{"formula": "a-SiO2 with a surface OH coverage of 4.1 per nm²", "case": "trichloro(cyclopentadienyl)hafnium adsorbed on a full inhibitor layer of acetic acid (bound by AcOH + OH* → C2H3O2* + H2O; 3.4 per nm²), less one molecule per cell,, 1.45 nm² of surface per supercell", "xc": "transition-state theory on rev-vdW-DF2//r2SCAN+rVV10", "remark": "not checked against measurements; one patch of a glass that a learned potential made; the slab has a lower form; with estimated vibrations", "Arrhenius activation energy of molecular desorption (250 °C) [eV]": 0.73, "log10 of the rate constant of molecular desorption in s⁻¹ (150 °C)": 9.0, "log10 of the rate constant of molecular desorption in s⁻¹ (250 °C)": 10.7, "log10 of the rate constant of molecular desorption in s⁻¹ (350 °C)": 11.9}
{"formula": "amorphous Si3N4 with 4.3×10¹⁴ cm⁻² NH2 and 4.3×10¹⁴ cm⁻² NH", "case": "(2,4-dimethylpentadienyl)(ethylcyclopentadienyl)ruthenium adsorbed on a full inhibitor layer of butanal (bound by butanal → C4H8O*; 0.9 per nm²), supercell area 1.16 nm², p_gas = 10 Pa", "xc": "transition-state theory on r2SCAN+rVV10", "remark": "not checked against measurements; crowded by its periodic images; one patch of a glass that a learned potential made; the slab has a lower form; with estimated vibrations", "log10 of the equilibrium fractional coverage by the intact molecule, ignoring reactions (250 °C)": -5.9}
{"formula": "near-interface dangling-bond defect on a Si atom bonded to three O atoms, in SiO2 on the polar (0001)/(000-1) surfaces of 4H-SiC", "case": "4.6 Å into the amorphous SiO2 from interface 1, the Si face, (0001), of 4H-SiC against SiO2, total charge 0, reaction: Si-F + H2O → Si-OH + HF", "xc": "r2SCAN", "remark": "one path at one site in one model; a higher saddle may be missing; not checked against measurements", "energy of the transition state relative to the neutral passivated site alone and H2O in the gas [eV]": 1.25}
{"formula": "adsorbed H2O2 on a fluorinated α-Al2O3 (0001) surface carrying 15.3 bridging F atoms per nm²", "case": "0.73 intact molecules per nm²", "xc": "r2SCAN+rVV10", "remark": "not checked against measurements", "adsorption energy (negative if bound) [eV]": -0.23}
{"formula": "gas-phase ion-pair formation e⁻ + InH(OMe) → InH⁺ + OCH3⁻ + e⁻", "xc": "r2SCAN-D4//ωB97X-D3(BJ)", "remark": "not checked against measurements", "thermochemical threshold energy at 0 K [eV]": 8.36}
{"formula": "amorphous InGaZnO4", "case": "In atom (bonded to 4 O at 2.06 to 2.10 Å), defect-free, quenched sample 7", "xc": "LAK on r2SCAN geometries", "remark": "such values missed their lab check, which had only other elements; a learned potential made the glass; the sign means little, as η is near 1", "quadrupole coupling C_Q of ¹¹⁵In [MHz]": 176}
{"formula": "amorphous mixed oxide of indium, gallium and zinc in the atomic proportions 3:1:1", "case": "H atom (neighbours In at 1.81 Å (which has 4 O), Ga at 1.85 Å (4 O); nearest O at 2.28 and 2.51 Å) at interstitial H (charge -1; as H on metal; nearest metals In at 1.8 Å, Ga at 1.9 Å, In at 2.8 Å, In at 3.0 Å and In at 3.2 Å)", "xc": "r2SCAN", "remark": "such values missed their lab check, which had only other elements; a learned potential made the glass; usually not the lowest form at this charge", "quadrupole coupling C_Q of ²H [MHz]": 0.060, "field-gradient asymmetry η": 0.22}
{"formula": "scission of surface-bound Mo(CO)(NO) into surface-bound Mo(NO) and CO on Mo(111)", "xc": "optB88-vdW//rev-vdW-DF2", "remark": "the same calculation in rev-vdW-DF2 missed its lab check", "activation barrier from the adsorbed reactant [eV]": 0.56}
{"formula": "decomposition of surface-bound WI2 to surface-bound WI and iodine adatom on W(110)", "xc": "harmonic transition-state theory on optB88-vdW//rev-vdW-DF2", "remark": "the same calculation in rev-vdW-DF2 missed its lab check on barriers; a bond is so stretched that an adsorbate may be little more than its pieces; the path may not begin at the reactant's pose", "log10 of the forward rate constant in s⁻¹ (200 °C)": 8.0, "log10 of the forward rate constant in s⁻¹ (300 °C)": 8.7, "log10 of the forward rate constant in s⁻¹ (400 °C)": 9.3}
{"formula": "theta-tantalum nitride", "case": "tantalum-site rhodium (Rh_{Ta})", "xc": "PBEsol", "remark": "not checked against measurements", "change in formation energy at a hydrostatic volume change of -1.5% [meV]": 7, "change in formation energy at a hydrostatic volume change of +1.5% [meV]": -13, "change in formation energy at -2% biaxial strain in the (001) plane [meV]": 22, "change in formation energy at +2% biaxial strain in the (001) plane [meV]": -110, "change in formation energy at -1% strain under uniaxial stress along [100] [meV]": 9, "change in formation energy at +1% strain under uniaxial stress along [100] [meV]": -14}
{"formula": "reaction Ru(dmbd)* → Ru(CH3C(CH2)C(CH2)CH2)* + H* on Al-terminated RuAl(100)", "case": "dmbd: 2,3-dimethylbutadiene", "xc": "rev-vdW-DF2", "remark": "this method puts whole depositions too far uphill", "reaction energy (each species adsorbed separately) [eV]": 0.44}
{"formula": "gas-phase reaction Al(CH3CH(CH3)O)(CH3)2 + Si(NH2)(OSiH3)3 → Al(NHSi(OSiH3)3)(CH3CH(CH3)O)(CH3) + CH4", "case": "second reactant: a molecular model of an amino group on oxide; surface modeled: silicon oxynitride", "xc": "ωB97X-D3(BJ)", "activation entropy at 298 K and 1 bar (from separated reactants, singlet path) [J/(mol K)]": -262.0, "zero-point contribution to the activation enthalpy (from separated reactants, singlet path) [kJ/mol]": 2.0}
{"formula": "scission of surface-bound CCHCHC(O)CHC into surface-bound CHCHC and CCHCO on Ru(10-15)", "xc": "RPBE//rev-vdW-DF2", "remark": "not checked against measurements", "reaction energy (each species adsorbed separately) [eV]": -0.52}
{"formula": "fully CH3-capped Si(111) (1:1 ratio of CH3 to top-layer Si)", "case": "etch step (*Si)3Si(CH3) + H2O(g) → (*Si)2Si(CH3)(OH) + *SiH (H2O breaking the Si-Si back bond), simulation box with 1.15 nm² in-plane area", "xc": "HSE06-D3(BJ)//r2SCAN+rVV10", "remark": "r2SCAN+rVV10 missed its lab check on barriers", "activation barrier (from the adsorbed state) [eV]": 2.85, "transition-state energy (relative to the separated reactants) [eV]": 2.74, "reverse barrier [eV]": 1.83, "overall barrier (largest rise from any state to a later one) [eV]": 2.85}
{"formula": "diamond-cubic germanium", "case": "sodium in an interstitial position (Na_{i}), in the q = +1 charge state", "xc": "PBEsol (partly with r2SCAN force constants) + T-matrix", "remark": "not checked against measurements; the host's gap nearly or wholly closes in this functional", "resonant phonon-scattering frequency [THz]": 3.3}
{"formula": "substitutional Ru on the Hf site in freestanding 1T-HfS2 monolayer", "xc": "dielectric-dependent range-separated hybrid r2SCAN", "remark": "such values missed their lab check", "transition level above valence band (+1/0) [eV]": 0.58, "transition level below conduction band (+1/0) [eV]": 2.48, "transition level relative to the vacuum level (+1/0) [eV]": -6.92, "transition level above valence band (0/-1) [eV]": 1.38, "transition level below conduction band (0/-1) [eV]": 1.68, "transition level relative to the vacuum level (0/-1) [eV]": -6.12}
{"formula": "amorphous mixed oxide of indium, gallium and zinc in the atomic proportions 2:2:1", "case": "Ga atom (bonded to 6 O at 1.90 to 2.13 Å), defect-free, melt-quenched sample 8", "xc": "r2SCAN with semicore states", "remark": "such values missed their lab check; a learned potential made the glass", "quadrupole coupling C_Q of ⁷¹Ga [MHz]": -16.7}
{"formula": "scandium trialuminide", "sg": "Pm-3m, No. 221", "case": "isolated 0.72 nm thick (110) slab, 5 atomic layers thick, Al-terminated top and bottom, top side covered with 4.2 ordered F adatoms per nm², current in the [001] direction at 300 K", "xc": "PBEsol on rescaled r2SCAN geometries", "remark": "not checked against measurements", "ballistic conductance per width (Fermi level shifted by -0.2 eV) [G₀/nm]": 5.35, "ballistic conductance per width (Fermi level shifted by -0.1 eV) [G₀/nm]": 5.90, "ballistic conductance per width (Fermi level shifted by +0.1 eV) [G₀/nm]": 6.00, "ballistic conductance per width (Fermi level shifted by +0.2 eV) [G₀/nm]": 5.62}
{"formula": "the reaction Ni(CO)4* → Ni(CO)3* + CO* on Al/Ni-terminated NiAl(110)", "xc": "RPBE//rev-vdW-DF2", "remark": "this method puts whole depositions too far uphill", "reaction energy (each species adsorbed separately) [eV]": -1.52}
{"formula": "CH3CH2CHC/Rh(211)", "xc": "RPBE//rev-vdW-DF2", "remark": "the same calculation in rev-vdW-DF2 missed its lab check", "formation energy (against CH4(g) and H2(g)) [eV]": 3.89}
{"formula": "the reaction Co(tmeda)Cl2* + SiI3* → Co(tmeda)Cl* + SiClI3* on Co/Si-terminated CoSi(100)", "case": "tmeda: tetramethylethylenediamine", "xc": "harmonic transition-state theory on r2SCAN+rVV10//rev-vdW-DF2", "remark": "the same calculation in rev-vdW-DF2 missed its lab check on barriers; an adsorbate has partly split; the energy of spin polarization is rev-vdW-DF2's; close to its periodic image, so may depend on the cell's size; may be too high, as its change with spin is borrowed; the barrier may be too low, as DFT didn't follow the whole path; the barrier may be far too high, as the path may not begin at the reactant's lowest pose; the slab's lower magnetic state isn't used", "log10 of the backward rate constant in s⁻¹ (300 °C, per site at unit coverages)": -1.0}
{"formula": "the gas-phase reaction Zr(N(CH3)2)3Cp → ZrH(N(CH3)2)2Cp + CH3NCH2", "xc": "r2SCAN+rVV10//PBE0-D3(BJ)", "remark": "not checked against measurements", "reaction enthalpy at 298 K [kJ/mol]": 185.9}
{"formula": "rutile TiO2 with 1 Mg_Ti and 1 V_O per 8-f.u. cell", "case": "IrO2-clamped (110) epitaxial film, most stable arrangement identified, space group Cm, ideal rutile axis convention with a ≤ b", "xc": "PBEsol on r2SCAN+rVV10 geometries", "remark": "not checked against measurements; for one orientation of the dopants", "mean Born effective charge of O along a [e]": -2.80, "mean Born effective charge of O along b [e]": -2.80, "mean Born effective charge of O along c [e]": -2.98}
{"formula": "SiC (polytype 4H, P63mc) with 7.6×10²⁰ cm⁻³ of As impurities at 1.56% occupancy of the Si sublattice", "case": "neutral dopant in a periodic supercell, quasi-cubic site with 4 C neighbors, undoped r2SCAN lattice parameters, 3m site symmetry, without SOC", "xc": "r2SCAN", "remark": "not checked against measurements; another form is close in energy, and other methods may prefer it", "Fermi level above the conduction band edge [eV]": 0.274}
{"formula": "a shorted capacitor of polar (Pca21) HfO2 (111) between Al(111) electrodes", "case": "6 cation planes thick, fcc Al strained to fit the film, abrupt single-domain model, polarization counted from cubic fluorite", "xc": "RPBE on r2SCAN+rVV10 geometries", "remark": "the same calculation in r2SCAN+rVV10 missed its lab check; includes any change in the interface's bonding", "change in the electron barrier on polarization switching (pointing away from the electrode minus toward it) [eV]": -0.15}
{"formula": "gaseous Mo(iPr)Cl5", "case": "name: pentachloro(isopropyl)molybdenum", "xc": "binary-encounter-Bethe (BEB) theory on Hartree-Fock orbitals with an ωB97M-V threshold", "remark": "not checked against measurements; Hartree-Fock's electronic state may differ from DFT's", "total electron-impact ionization cross section at 10 eV [Å²]": 0.0566, "total electron-impact ionization cross section at 12 eV [Å²]": 0.492, "total electron-impact ionization cross section at 15 eV [Å²]": 3.06, "total electron-impact ionization cross section at 20 eV [Å²]": 9.23, "total electron-impact ionization cross section at 30 eV [Å²]": 18.0, "total electron-impact ionization cross section at 50 eV [Å²]": 25.3}
{"formula": "bare monoclinic-phase HfO2 (001) substrate", "case": "F atom (bonded to 2 Hf of the surface) of reacted WF6 (split into F5OW (with O from the slab, on Hf) and F (on Hf)), areal coverage of 0.95 per square nanometer", "xc": "r2SCAN ΔSCF on r2SCAN+rVV10 geometries", "remark": "not checked against measurements; the surface is metastable, as it has a lower form; other products may be lower", "core-level F 1s binding-energy shift (relative to F bonded to W in gaseous WF6) [eV]": -2.43, "initial-state part of the F 1s shift (relative to F bonded to W in gaseous WF6) [eV]": -1.28, "final-state (screening) part of the F 1s shift (relative to F bonded to W in gaseous WF6) [eV]": -1.15}
{"formula": "SiI3OH* → SiI2OH* + I* on the Mo/Si-terminated (110) surface of tetragonal MoSi2", "xc": "r2SCAN+rVV10//rev-vdW-DF2", "remark": "not checked against measurements", "reaction energy (each species adsorbed separately) [eV]": -0.80}
{"formula": "amorphous SiBCN network in which 8% of the atoms are hydrogen (simulation cell Si28B24N54C8H10)", "case": "reaction Si-N + NH3 → Si-NH2 + H-N of one molecule with one Si-N bond, at one 1.84 Å bond picked for a low transition state and for a low product, with the attacked Si bonded to 4 N, and the leaving N to 3 Si at angles of 108° and 129° to the bond, before the molecule comes", "xc": "r2SCAN+rVV10", "remark": "the glass is a bond-switching model", "Bader charge of the attacked Si [e]": 3.05, "Bader charge of the leaving N [e]": -2.28}
{"formula": "single oxygen vacancy flanked by 2 N that substitute for 2 O, near the interface of amorphous Al2O3 on amorphous InGaZn4O7", "case": "0.2 Å from interface 1 on the amorphous Al2O3 side", "xc": "HSE06", "remark": "one site in one model", "net spin moment (charge state +4) [μB]": 2, "largest Hirshfeld spin of one atom, on N (charge state +4) [μB]": 1.10}
{"formula": "indium gallium oxide (amorphous, 3 In per 1 Ga)", "case": "Ga atom (with a share of the trapped electrons; neighbours O at 1.84, 1.87 and 1.89 Å; nearest metal In at 2.83 Å; 1.77 Å from the defect) at an O vacancy (charge 0; the missing O was bonded to 2 In and 2 Ga; nearest metals Ga at 1.8 Å, In at 1.9 Å, Ga at 2.2 Å, In at 2.7 Å and Ga at 3.3 Å)", "xc": "r2SCAN", "remark": "not checked against measurements; a learned potential made the glass; it may ionize in a larger cell; with the core hole its sign may differ", "initial-state Ga 1s binding-energy shift (relative to its element's mean in the defect-free film) [eV]": -0.29, "initial-state Ga 1s binding-energy shift (relative to the same atom without the defect) [eV]": -0.02}
{"formula": "gaseous (CH3)2CHNC(CH3)NC(CH3)2", "xc": "ωB97M-V//ωB97X-D3(BJ)", "remark": "not checked against measurements", "adiabatic ionization energy [eV]": 7.85}